DFT results

formula & space group & case & functional & remark & result \\
\hline
vanadium tungsten germanide (V2WGe6) & C222 & - & DFT-PBE & - & formation energy -0.07 eV/atom \\
ordered AgSn0.5Si0.5 & Pmn2_1 & - & DFT (r2SCAN) & - & volume 20.0 Å³/atom \\
magnesium iodide & R-3m & - & revPBE+D3 & - & elastic constant C33 33.58 GPa; elastic constant C44 8.55 GPa; Poisson's ratio (Hill average) 0.251 \\
ordered Cd0.5Hg0.25Zn0.25Se & Cm & (001) in-plane biaxial strain of +2% & DFT-PBE & doubtful: the gap is so narrow that the bands may be crossed or inverted & computed smallest direct gap 0.083 eV \\
tantalum niobium oxide (TaNbO5) & Pm & - & DFT-PBE & - & formation energy -2.77 eV/atom \\
rock-salt vanadium mononitride & Fm-3m & - & MS2 & - & density of states within about 0.2 eV of the Fermi level 0.824 states/eV per atom; mean Fermi velocity 4.272 10⁵ m/s \\
ordered Si0.5Ge0.5 & Cm & (001) in-plane biaxial strain of +1.2% & GFN1-xTB (tight binding) & - & volume 23.4 Å³/atom \\
SbGa2AlN4 & P-42m & - & revPBE & - & computed band gap 0.00 eV \\
GeTiN2 & R-3m & under 15 GPa & DFT-PBE & doubtful & density of states within about 0.2 eV of the Fermi level 0.164 states/eV per atom \\
Hf2N2O & C2/c & - & SevenNet-l3i5+D3(BJ) (machine-learned potential) & - & volume 12.4 Å³/atom \\
potassium sodium silver oxide (KNa2AgO2) & I4mm & - & PBEsol+D4 & - & lowest optical phonon at the zone centre (negative if imaginary) 86.80 cm⁻¹ \\
yttrium trifluoride & Pm-3m & - & DFT-PBE & - & bulk modulus 73 GPa \\